Simulation summary

RPBE run on MoSi2 (C11b) (211) twin boundary with Sb on Si sites, one solute atom per 0.85 nm² (remark: not checked against measurements) finished: solute binding energy at the most stable site relative to a substitutional site in bulk MoSi2, negative if bound = -1.09 eV
r²SCAN run on Si substituting for Mo at the coincidence interface of tetragonal MoSi2(110) with β-Si3N4(0001), substituting for Mo 2.3 Å from the interface plane, one antisite atom per 0.53 nm², matched at 3:1 surface cells, rotated by 29.9°, Si3N4 strained by 3.1% and 2.8% (remark: not checked against measurements; an idealized interface, with no sites tried inside the Si3N4; the two sides sheared, so it depends on the coverage; the antisite atom relaxes over 1 Å off that site) finished: segregation energy E_seg (zero: solute substituting in bulk MoSi2, negative: bound) = -2.85 eV
r²SCAN run on S substituting for Si at the coincidence interface of tetragonal MoSi2(110) with N-terminated wurtzite AlN(000-1), one solute atom per 0.71 nm², matched at 4:9 surface cells, rotated by 0.1°, AlN strained by -2.8% and -3.1% (remark: not checked against measurements; an idealized interface, with no sites tried inside the AlN) finished: solute binding energy at the most stable site relative to a substitutional site in bulk MoSi2, negative if bound = -1.43 eV
RPBE run on Si substituting for Mo at the coincidence interface of tetragonal MoSi2(110) with Ti-terminated TiN(111), one antisite atom per 0.71 nm², matched at 4:9 surface cells, rotated by 0.1°, TiN strained by 0.9% and 0.6% (remark: not checked against measurements; an idealized interface, with no sites tried inside the TiN) finished: solute binding energy at the most stable site relative to a substitutional site in bulk MoSi2, negative if bound = -3.72 eV
PBEsol run on S substituting for Mo at the coincidence interface of tetragonal MoSi2(110) with Ta-terminated WC-type TaN(0001), one solute atom per 0.71 nm², matched at 4:9 surface cells, rotated by 0.1°, TaN strained by 2.8% and 2.5% (remark: not checked against measurements; an idealized interface, with no sites tried inside the TaN; the solute relaxes over 1 Å off that site) finished: solute binding energy at the most stable site relative to a substitutional site in bulk MoSi2, negative if bound = -3.17 eV
r²SCAN run on Mo substituting for Si at the coincidence interface of tetragonal MoSi2(110) with bcc Ta(110), substituting on the most open Si site, one antisite atom per 1.06 nm², matched at 3:7 surface cells, rotated by 24.7°, Ta strained by 1.4% and -3.1% (remark: not checked against measurements; an idealized interface, with no sites tried inside the Ta) finished: segregation energy E_seg (zero: solute substituting in bulk MoSi2, negative: bound) = -2.05 eV
r²SCAN run on B substituting for Si at the metastable form of the coincidence interface of tetragonal MoSi2(110) with O-terminated α-quartz SiO2(0001), substituting on the most open Si site, one solute atom per 1.59 nm², matched at 9:7 surface cells, rotated by 19°, SiO2 strained by 4.4% and 4% (remark: not checked against measurements; an idealized interface, with no sites tried inside the SiO2; the partner has distorted; the clean interface may be only metastable; the host has moments that may be an artifact) finished: segregation energy E_seg (zero: solute substituting in bulk MoSi2, negative: bound) = -0.31 eV
PBEsol run on Mo substituting for Si at the coincidence interface of tetragonal MoSi2(110) with Ti(0001), one antisite atom per 0.71 nm², matched at 4:9 surface cells, rotated by 0.1°, Ti strained by 2.8% and 2.5% (remark: not checked against measurements; an idealized interface, with no sites tried inside the Ti; a lower, rearranged form isn't counted) finished: solute binding energy at the most stable site relative to a substitutional site in bulk MoSi2, negative if bound = -2.35 eV
r²SCAN run on Si substituting for Mo at the coincidence interface of tetragonal MoSi2(110) with Si-terminated 3C-SiC(111), substituting for Mo 2.8 Å from the interface plane, one antisite atom per 0.71 nm², matched at 4:9 surface cells, rotated by 0.1°, SiC strained by -2% and -2.3% (remark: not checked against measurements; an idealized interface, with no sites tried inside the SiC) finished: segregation energy E_seg (zero: solute substituting in bulk MoSi2, negative: bound) = -2.03 eV